First-principles data

| crystal | symmetry | system | method | remark | result |
|---|---|---|---|---|---|
| orthorhombic Ba₃HfTi₂O₉ | Amm2 | +1.2% uniaxial strain along [001] | PBEsol | - | strain-induced change in total energy 1.017 meV per atom; axial stress under uniaxial loading (tensile positive) 2.279 GPa |
| ZrTa3Si4 | Pmm2 | - | PET-OMAD-S (machine-learned potential) | - | modulus of rigidity (Hill average) 67.18 GPa; E_VRH 177.3 GPa; Poisson's ratio (Voigt–Reuss–Hill average) 0.320; polycrystalline longitudinal elastic wave velocity vl 5.146 km/s; S-wave velocity of the polycrystalline material 2.649 km/s; Debye temperature ΘD from the average sound velocity 349.2 K |
| tetragonal ordered Ge₀.₁Si₀.₉ | I-4 | - | PBEsol | - | mh* (harmonic average over directions) 0.210 m_e |
| rhombohedral V₂MnCoAs₂ | R3m | -3% biaxial strain in the (11-20) plane | PBE | - | lowest zone-center optical phonon frequency (negative if imaginary) 140.1 cm-1 |
| tetragonal ordered PbS₀.₂Te₀.₈ | I4/mmm | -1.5% uniaxial strain along [100] | PET-OMAD-S (machine-learned potential) | - | volume 31.8 Å^3/atom |
| Al2NP | P-6m2 | - | rev-vdW-DF2 | - | lowest zone-center optical phonon frequency (negative if imaginary) -300.7 cm-1 |
| rhombohedral LiCa₃MgB₃N₆ | R-3m | +3.6% biaxial strain in the (0001) plane | BLYP | - | volume 13.4 Å^3/atom |
| orthorhombic ordered Sn₀.₅Si₀.₅O₂ | Cmmm | - | LDA | - | formation energy -2.43 eV atom⁻¹ |
| Cd2ZnSe3 | I-4m2 | -3% biaxial strain in the (001) plane | PBE | - | volume 27.0 Å^3/atom |
| half-Heusler NiFeSb | - | - | PET-OMat-S (machine-learned potential) | not the ground state | formation energy 0.02 eV atom⁻¹ |
| orthorhombic AgSb₂Au | Cmmm | at 3 GPa | LDA | - | theoretical band gap 0.00 eV |
| orthorhombic PdCuSn₂ | Pnnm | on the lattice of AuCuSn2 | PBE | - | theoretical band gap 0.00 eV |